DFT results

Crystal & Method & Remark & Shortest Cu-Cu distance [Å] \\
\hline
Σ33 [1-10](225) symmetrical tilt grain boundary in face-centered cubic copper & r²SCAN & may depend on the cell's size & 2.36 \\